Calculated properties

At the rev-vdW-DF2 level, monoclinic NbMoS$_2$Se$_2$ (space group Cm) shows a density of states within about 0.2 eV of the Fermi energy of 0.577 states/eV per atom.

According to SevenNet-l3i5 (machine-learned potential), a neutral Al-on-In antisite (site 2 of 2) in Sc3In2AlN6 (space group Pmm2) (48-atom cell, from the pure elements) has an E$_f$ of -2.28 eV.

At the DFT-r2SCAN level, Ge substituting for In in CsCl-type RhIn (space group Pm-3m) (1 in 16) shows a substitution energy E$_{sub}$ of 0.68 eV.

According to HSE12s, a neutral Y vacancy in monoclinic YScInN$_3$ (space group P2/m) (24-atom host supercell) has a calculated gap between the highest occupied and lowest unoccupied levels of 0.000 eV.

At the DFT-r2SCAN level, neutral antisite W on the Co sublattice in orthorhombic WRh$_2$Co (space group Ama2) (32-atom host supercell) shows a density of states within about 0.4 eV of the Fermi energy of 0.613 states/eV per atom, a spin polarization near E$_F$ of -6.67 % and a largest single-site spin moment (m$_{max}$) of 1.558 μ_B.

According to PET-OMAD-S (machine-learned potential), the (100) surface of GaAlAsSb (space group Pmm2) (10.5 Å film) has a surface energy per unit area of 0.60 J/m2.

According to DFT (LDA), orthorhombic Pd$_3$Te$_2$(110) (space group Cmcm) (slab thickness = 14.8 Å) has an electron work function of 4.85 eV.

At the r2SCAN+D3(BJ) level, TiMo3S6Se2 (space group Pm) shows a density of states within about 0.4 eV of the Fermi energy of 0.291 states/eV per atom.

At the r2SCAN-L level, neutral antisite Ga on the Ir sublattice in tetragonal HfIrGa$_5$ (space group P4/mmm) (28-atom host supercell) shows a density of states within about 0.4 eV of the Fermi energy of 0.334 states/eV per atom.

According to HISS, the (010) surface of MgZnTe2 (space group Pna21) (8.9 Å film) has a calculated minimum direct band gap of 3.583 eV.

According to HISS, the (101) surface of K2MnCl4Br2 (space group I4/mmm) (5.7 Å film) has an ionization energy of 7.71 eV.

At the DFT-PBEsol level, hexagonal La$_2$Cu$_3$Al(10$\bar{1}$0) (space group P6$_3$/mmc) (slab thickness = 4.8 Å) shows a density of states within about 0.2 eV of the Fermi energy of 1.082 states/eV per atom.

At the HISS level, orthorhombic BeHgS$_2$(010) (space group Pmn2$_1$) (slab thickness = 22.9 Å) shows an ionization energy of 6.25 eV.

At the N12 level, rhombohedral Fe$_3$Ni$_5$(11$\bar{2}$0) (space group R3m) (slab thickness = 6.2 Å) (remark: doubtful: it includes the strain energy of another functional's geometry) shows a surface energy per unit area of 2.51 J/m2.

According to r2SCAN+rVV10, a substitutional Mn impurity at the Zn site (6-fold site) in hexagonal Zn$_2$Mo$_3$O$_8$ (space group P6$_3$mc) (1/4 substitution) has a net spin magnetization integrated over the cell of 5 μ_B and a largest single-site spin moment (m$_{max}$) of 4.243 μ_B.

At the DFT (LDA) level, a substitutional As impurity at the Se site (next to 2 Ge and 1 Sn) in a sheet of SnGeSe$_2$ (1/16 substitution) (remark: doubtful: it includes the strain energy of another functional's geometry) shows a substitution energy E$_{sub}$ of 1.21 eV.

According to DFT-r2SCAN, a substitutional Ca impurity at the vanadium site in D022 vanadium trialuminide (1/9 substitution) has a substitution energy E$_{sub}$ of 2.57 eV.

According to AM05, neutral antisite Ga on the In sublattice (site 2 of 5) in triclinic In$_5$Ga$_3$As$_4$Sb$_4$ (space group P1) (32-atom host supercell) has a calculated gap between the highest occupied and lowest unoccupied levels of 0.000 eV.

According to PBEsol+DMFT, tetragonal Mn$_5$NiCo$_4$ (space group P4/mmm) has a maximum long-time d-shell magnetic moment in the paramagnetic phase of 3.459 μ_B and a maximum equal-time d-shell moment of 3.634 μ_B.

At the DFT-PBEsol level, rhombohedral Ni$_2$AuSn$_4$ (space group R$\bar{3}$m) shows a formation energy of -0.27 eV/atom.

According to DFT-r2SCAN, Ge substituting for Al in TaPt6Al (space group P4/mmm) (1 in 4) has a lattice constant a of 3.945 angstrom, a lattice parameter c of 7.858 angstrom, an average distance from the impurity site to the 12 nearest atoms of 2.815 angstrom and a ΔV$_{atom}$/V$_{atom}$ of 0.480 %.

At the WC level, tetragonal MoCoNi$_2$ (space group I4/mmm) shows a density of states within about 0.2 eV of the Fermi energy of 1.015 states/eV per atom and a ⟨v$_F$⟩ of 2.407 10⁵ m/s.

According to HISS, AgInP2Se6 (space group P-31c) has a calculated E$_g$ of 1.92 eV.

According to DFT-PBEsol, monoclinic La$_3$Pd$_2$Sn$_4$ (space group C2/m) (remark: without LO-TO splitting) has an ω$_{max}$(Γ) of 181 1/cm.

At the DFT-HSE06 level, a substitutional As impurity at the O site in rock-salt baria (1/16 substitution) (remark: doubtful: it includes the strain energy of another functional's geometry) shows a substitution energy E$_{sub}$ of 5.95 eV.

At the DFT (LDA) level, a neutral Hf vacancy (next to 3 S and 3 Se) in triclinic Hf$_2$VS$_3$Se$_3$ (space group P1) (36-atom host supercell) shows a density of states within about 0.4 eV of the Fermi energy of 0.368 states/eV per atom, a net spin magnetization integrated over the cell of 0.004 μ_B and a largest single-site spin moment (m$_{max}$) of 0.009 μ_B.

At the DFT-r2SCAN level, tetragonal RhPd$_4$Ni$_4$(100) (space group I4/mmm) (slab thickness = 7.9 Å) shows a net spin moment of 0.68 μB per atom.

At the DFT (LDA) level, a neutral Cl vacancy (2-fold site) in tetragonal potassium magnesium trichloride (KMgCl$_3$) (space group P4/mbm) (40-atom supercell, referenced to the pure elements) (remark: doubtful: it includes the strain energy of another functional's geometry) shows an E$_f$ of 5.07 eV.

According to DFT-HSE06, neutral antisite Mn on the Ca sublattice in monoclinic Ca$_2$MnSbO$_6$ (space group C2/m) (40-atom host supercell) (remark: not the ground state) has an average outward breathing displacement of the defect's nearest neighbours of -0.130 angstrom and a largest host-atom relaxation distance of 0.239 angstrom.

According to PET-OMat-S (machine-learned potential), tetragonal CrIr$_2$Zn (space group P4/mmm) has a Hill shear modulus of 106.5 GPa, a polycrystalline Young's modulus (Hill) of 276.9 GPa, an elastic modulus C$_{11}$ of 435.8 GPa, an elastic modulus C$_{12}$ of 94.94 GPa, an elastic modulus C$_{13}$ of 178.8 GPa and an elastic modulus C$_{33}$ of 300.5 GPa.

At the DFT-PBEsol level, monoclinic SrCuMnSe$_3$(010) (space group P2$_1$/m) (slab thickness = 3.9 Å) shows a calculated E$_g$ of 0.00 eV.

At the PET-OMat-S (machine-learned potential) level, tetragonal SrIr$_4$In$_6$ (space group I$\bar{4}$2m) shows an elastic modulus C$_{44}$ of 31.02 GPa, a Poisson's ratio (Voigt–Reuss–Hill average) of 0.360, a longitudinal wave velocity of the polycrystalline aggregate of 3.633 km s⁻¹, a polycrystalline transverse sound velocity of 1.698 km s⁻¹ and a Debye characteristic temperature from elastic data of 200.9 K.